Q: What does r²SCAN with HSE06's shift give for amorphous Hf82La18 oxide (remark: a learned potential made the glass)?
A: The calculated Tauc gap is 5.40 eV and the n(633 nm) is 2.091.

Task: estimate the DFT-r2SCAN result for amorphous Hf73Al21Nb6 oxide (remark: a learned potential made the glass).
Answer: ε(0) 18.4

Task: estimate the r²SCAN with HSE06's shift result for non-crystalline Ga19As29Te52 (remark: a learned potential made the glass).
Answer: n(1550 nm) 3.997

Task: estimate the r²SCAN+rVV10 result for non-crystalline 25.4La2O3·50.7SiO2·11.9Al2O3·11.9P2O5 (remark: a learned potential made the glass).
Answer: ρ 4.054 g/cc, Young's modulus E 72.9 GPa, average cation CN 5.17, average bond length d_avg 2.065 angstrom and formation energy E_f -3.24 eV per atom

Task: estimate the DFT-r2SCAN result for non-crystalline Ge6Sb31Se63 (remark: a learned potential made the glass).
Answer: ε(0) 18.7

Q: What does DFT-r2SCAN give for a-Co80Hf20 (remark: a learned potential made the glass)?
A: The ρ is 10.74 g/cc, the ⟨CN⟩ is 12.5, the average bond length d_avg is 2.632 angstrom and the formation energy E_f is -0.0582 eV per atom.

Q: What does DFT-r2SCAN give for amorphous Hf85Si15 oxide (remark: a learned potential made the glass)?
A: The ε(0) is 15.6.

Q: What does r²SCAN+rVV10 give for non-crystalline (In2O3)0.681(ZnO)0.185(SnO2)0.134 (remark: a learned potential made the glass)?
A: The ρ is 6.705 g/cc, the Young's modulus E is 107 GPa, the average cation CN is 5.48, the average bond length d_avg is 2.139 angstrom and the formation energy E_f is -1.75 eV per atom.

Q: What does r²SCAN+rVV10 give for amorphous Ge5Si5Te90 (remark: a learned potential made the glass)?
A: The ρ is 5.451 g/cc, the Young's modulus E is 18.3 GPa, the ⟨CN⟩ is 2.39, the average bond length d_avg is 2.758 angstrom and the formation energy E_f is 0.0972 eV per atom.

Task: estimate the r²SCAN with HSE06's shift result for non-crystalline 39.9Al2O3·50.3SiO2·9.8MgO (remark: a learned potential made the glass).
Answer: calculated Tauc gap 5.82 eV and n(633 nm) 1.595

Task: estimate the DFT-r2SCAN result for non-crystalline Si61C20N19 (2.745 g/cc) (remark: a learned potential made the glass).
Answer: ε(0) 15.5

Task: estimate the r²SCAN with HSE06's shift result for non-crystalline Ge40As6Te54 (remark: a learned potential made the glass).
Answer: n(1550 nm) 4.648

Task: estimate the r²SCAN+rVV10 result for non-crystalline Hf0.61Zr0.2Si0.19O1.31N0.46 (remark: a learned potential made the glass).
Answer: ρ 7.673 g/cc, Young's modulus E 150 GPa, average cation CN 5.77, average bond length d_avg 2.075 angstrom and formation energy E_f -3.00 eV per atom

Q: What does r²SCAN with HSE06's shift give for non-crystalline Hf0.67Si0.21Al0.12O1.798N0.095 (remark: a learned potential made the glass)?
A: The calculated Tauc gap is 5.07 eV and the n(633 nm) is 1.968.

Q: What does DFT-r2SCAN give for non-crystalline 78Nb2O5·22La2O3 (remark: a learned potential made the glass)?
A: The ε(0) is 26.3.

Task: estimate the r²SCAN with HSE06's shift result for non-crystalline Si18As19Te18Se45 (remark: a learned potential made the glass; this method failed a lab check: Tauc gap, between like materials).
Answer: calculated Tauc gap 1.49 eV

Q: What does r²SCAN+rVV10 give for non-crystalline 34.2In2O3·29.5GeO2·18.8SiO2·17.4ZnO (remark: a learned potential made the glass)?
A: The ρ is 5.525 g/cc, the Young's modulus E is 87.0 GPa, the average cation CN is 4.98, the average bond length d_avg is 2.006 angstrom and the formation energy E_f is -1.94 eV per atom.

Q: What does DFT-r2SCAN give for non-crystalline 56.2In2O3·29.7ZnO·14.1HfO2 (remark: a learned potential made the glass)?
A: The ε(0) is 17.5.

Q: What does DFT-r2SCAN give for a-Fe70Zr8B22 (remark: a learned potential made the glass)?
A: The ρ is 7.187 g/cc, the ⟨CN⟩ is 12.0, the average bond length d_avg is 2.521 angstrom and the formation energy E_f is -0.00635 eV per atom.

Q: What does DFT-r2SCAN give for non-crystalline 46.9ZnO·25GeO2·24SnO2·4.2Ga2O3 (remark: a learned potential made the glass)?
A: The ε(0) is 11.8.

Q: What does r²SCAN with HSE06's shift give for non-crystalline 22.1In2O3·20.7Ga2O3·41.4ZnO·15.7SnO2 (remark: a learned potential made the glass)?
A: The n(633 nm) is 2.027.

Q: What does DFT-r2SCAN give for amorphous Fe71B16Ni13 (remark: a learned potential made the glass)?
A: The ρ is 7.567 g/cc, the ⟨CN⟩ is 12.3, the average bond length d_avg is 2.487 angstrom and the formation energy E_f is 0.0334 eV per atom.

Q: What does r²SCAN+rVV10 give for non-crystalline 80TiO2·20SiO2 (remark: a learned potential made the glass)?
A: The ρ is 3.565 g/cc, the Young's modulus E is 104 GPa, the average cation CN is 5.23, the average bond length d_avg is 1.884 angstrom and the formation energy E_f is -3.20 eV per atom.

Q: What does r²SCAN with HSE06's shift give for non-crystalline 32.3Al2O3·46.2SiO2·21.5B2O3 (remark: a learned potential made the glass)?
A: The calculated Tauc gap is 6.61 eV and the n(633 nm) is 1.546.

Task: estimate the r²SCAN with HSE06's shift result for non-crystalline Ge17Si44Te39 (remark: a learned potential made the glass; this method failed a lab check: Tauc gap, between like materials).
Answer: calculated Tauc gap 0.855 eV

Task: estimate the DFT-r2SCAN result for non-crystalline 83HfO2·8.8Ta2O5·8.2Y2O3 (remark: a learned potential made the glass).
Answer: ε(0) 18.8

Task: estimate the r²SCAN with HSE06's shift result for non-crystalline 70.9Al2O3·10.9P2O5·18.2SiO2 (remark: a learned potential made the glass).
Answer: calculated Tauc gap 6.07 eV and n(633 nm) 1.606

Task: estimate the r²SCAN with HSE06's shift result for amorphous Al70La30 oxynitride with 32% N (remark: a learned potential made the glass).
Answer: calculated Tauc gap 4.21 eV and n(633 nm) 1.977

Q: What does r²SCAN with HSE06's shift give for non-crystalline Ge34Sb12Se54 (remark: a learned potential made the glass; this method failed a lab check: Tauc gap, between like materials)?
A: The calculated Tauc gap is 1.16 eV.

Q: What does r²SCAN+rVV10 give for non-crystalline 80SiO2·12SrO·8CaO (remark: a learned potential made the glass)?
A: The ρ is 2.672 g/cc, the Young's modulus E is 67.1 GPa, the average cation CN is 4.47, the average bond length d_avg is 1.885 angstrom and the formation energy E_f is -3.04 eV per atom.

Task: estimate the DFT-r2SCAN result for non-crystalline Si0.81Mg0.19O1.576N0.156 (remark: a learned potential made the glass).
Answer: ε(0) 5.64

Q: What does r²SCAN+rVV10 give for amorphous Si73H27 at 2.068 g/cm³ (remark: a learned potential made the glass)?
A: The Young's modulus E is 75.5 GPa, the ⟨CN⟩ is 3.99, the average bond length d_avg is 2.344 angstrom, the formation energy E_f is 0.217 eV per atom and the hydrostatic pressure P is 1.6 GPa.